Simulation summary

Calculations on Gd,Sc-codoped polar orthorhombic (Pca2_1) ZrO₂ with Gd on 6.25% and Sc on 6.25% of the cation sites and compensating vacancies on 3.12% of the O sites (stress-free, one quasi-random Zr28Gd2Sc2O62 cell) with r2SCAN+rVV10 (remark: not checked against measurements; a more distorted form of the stress-free polar phase is lower) yield a K_VRH of 206 GPa and a VRH shear modulus of 91 GPa.

With r2SCAN+rVV10, we obtain for P42/nmc tetragonal HfO₂ containing 3.12% lanthanum and 3.12% tantalum on the metal sites (stress-free, one quasi-random Hf30LaTaO64 cell) (remark: not checked against measurements; the tetragonal cell is distorted, and is tetragonal only on average) a K_VRH of 195 GPa and a VRH shear modulus of 51 GPa.

Calculations on La,Ge-codoped polar orthorhombic (Pca2_1) ZrO₂ with La on 6.25% and Ge on 3.12% of the cation sites and compensating vacancies on 1.56% of the O sites (stress-free, one quasi-random Zr29La2GeO63 cell) with r2SCAN (remark: not checked against measurements; uncertain, as one strain is very soft) yield a K_VRH of 193 GPa and a VRH shear modulus of 80 GPa.

With r2SCAN, we obtain for polar orthorhombic (Pca21) HfO2 with Si on 6.25% of the cation sites and uncompensated vacancies on 3.12% of the O sites (stress-free, one quasi-random Hf30Si2O62 cell) (remark: not checked against measurements) a K_VRH of 204 GPa and a VRH shear modulus of 101 GPa.